NiTa2O6 (P42/mnm) / r2SCAN+rVV10 / shear modulus: 94 GPa / Young's modulus: 247 GPa